Computed values

* aluminum monotelluride [P63/mmc]: PET-OMat-S (machine-learned potential) (remark: doubtful: it includes the strain energy of another functional's geometry) total energy with respect to the R3m structure 206.6 meV atom⁻¹